Simulation summary

Formula  System  Functional  Remark  Result
the reaction Al(hfac)Cl2* → AlCl2* + hfac* on Al-terminated θ-CuAl2(001)  hfac: hexafluoroacetylacetonate  optB88-vdW//rev-vdW-DF2  this method puts whole depositions too far uphill; the surface itself rearranges  reaction energy with each species adsorbed separately -0.19 eV
methylated amorphous SiO2 (a model of SiOCH), with 2.8 Si-CH3 and 1.4 OH per nm²  reaction O-H* + RuCpEt(CO)2 → O-Ru(C5H5)(CO)2* + C2H6 (RuCpEt(CO)2 = dicarbonyl(cyclopentadienyl)(ethyl)ruthenium) at a full inhibitor layer of bis(dimethylamino)dimethylsilane (bound by SiMe2(NMe2)2 + H* → SiC4H12N* + C2H7N; 0.7 per nm²), 1.45 nm² cell  HSE06-D3(BJ)//r2SCAN+rVV10  not checked against measurements; one patch of a glass that a learned potential made; the separated products may be too high; the slab may have a lower form  energy of the separated products relative to the separated reactants 0.08 eV